Simulation summary

Crystal, Space group, Case, Theory, Remark, Result
SrPtP6, C2/m, -, DFT-PBEsol, -, VRH shear modulus G 27.37 GPa; Hill Young's modulus EH 69.50 GPa; Poisson's ratio from the Hill-averaged bulk and shear moduli 0.270; longitudinal wave speed cL in a polycrystal 4.311 km s⁻¹; transverse sound velocity vt of the polycrystalline aggregate 2.421 km s⁻¹; Debye temperature from elastic wave velocities 291.5 K
SrCa2Te3, C2/m, C2/m configuration, B1WC, doubtful: it includes the strain energy of another functional's geometry, configurational energy (Immm ordering taken as zero) -2.719 meV/atom
PtTi, R-3m, -, DFT-PBEsol, -, formation energy -0.58 eV atom⁻¹
Au4Cu3, I4/mmm, -, DFT (LDA), -, density of states N(E) averaged over approximately EF ± 0.2 eV 0.298 states/eV per atom
LaCaPS, R-3m, -, PET-MAD-S 1.6 (machine-learned potential), -, bulk modulus B0 51 GPa
Ta4Mo3, I4/mmm, +1% uniaxial strain along [100], DFT-PBEsol, -, volume per atom 16.6 Å³ per atom
SnTeSe, P3m1, -, HSE06+D3(BJ), doubtful: it includes the strain energy of another functional's geometry, formation energy -0.25 eV atom⁻¹
IrNi4Ag, P3m1, -, TPSS, doubtful: it includes the strain energy of another functional's geometry, formation energy 0.21 eV atom⁻¹
In4GaAs5, I-4, -, PET-OMat-S (machine-learned potential), -, elastic stiffness constant C44 35.51 GPa; Poisson's ratio from the Hill-averaged bulk and shear moduli 0.273; estimated Vickers hardness (empirical correlation) 4.069 GPa; longitudinal wave speed cL in a polycrystal 4.040 km s⁻¹; transverse sound velocity vt of the polycrystalline aggregate 2.258 km s⁻¹; Debye temperature from elastic wave velocities 245.3 K
VIrRhCo, Pmmm, 4 GPa, DFT-HSE06, -, volume per atom 12.3 Å³ per atom
MnRh2Ga4, P4/mmm, -, optB88-vdW, -, magnetization M 0.00 μ_B/atom
TiPdSi2, Pmmm, -, DFT-PBEsol, -, volume per atom 13.8 Å³ per atom
TiRhCoZn, F-43m, -, DFT-HSE06, -, calculated band gap 0.00 eV
CBrF3, Cmc21, -, HSE06+BSE, -, Eb^exc of the direct-exciton ground state 3.511 eV; lowest dipole-allowed exciton energy 5.347 eV; refractive index at λ = 589 nm from the Bethe–Salpeter equation 1.572
La2S2HF, Ama2, -, PET-MAD-S 1.6+D3(BJ) (machine-learned potential), -, formation energy -2.71 eV atom⁻¹
MgMn2O4, R3m, -, DFT-r2SCAN, not the ground state, density of states N(E) averaged over approximately EF ± 0.4 eV 0.255 states/eV per atom; spin polarization around the Fermi energy 99.94 %; maximum local spin moment 4.352 μ_B
MgLa2SnO6, R-3, -, SG4, -, average electron effective mass 0.71 m_0
Ag4TeO5, I4, -, DFT-PBEsol, -, volume per atom 13.4 Å³ per atom
IrTi4Al5, P4/mmm, -, PET-MAD-S 1.6 (machine-learned potential), -, formation energy -0.56 eV atom⁻¹
IrRh2Fe3Cu2, Fmmm, -, MACE-MPA-0 (machine-learned potential), -, formation energy 0.05 eV atom⁻¹
Ru2NiCuAl2, P4mm, -, WC, -, density of states N(E) averaged over approximately EF ± 0.4 eV 0.865 states/eV per atom
Y3Ni4Ge4, Immm, -, DFT-HSE06, -, density of states N(E) averaged over approximately EF ± 0.4 eV 0.357 states/eV per atom
Co4Ru5, I4/mmm, -, SevenNet-0 (machine-learned potential), -, formation energy 0.12 eV atom⁻¹
Au2CoSn, F-43m, -, rev-vdW-DF2, -, magnetization M 0.32 μ_B/atom